Calculated properties

[r2SCAN+rVV10] monoclinic MgWO₄(010) grown on cubic InSb(110): work of separation per unit area = 0.24 J/m2, shortest interfacial contact distance = 3.03 Å, interfacial dipole = 0.16 eV
[r2SCAN+rVV10] Pt3Sn(111) on SnO2(110) (rutile structure): interfacial separation = 1.91 Å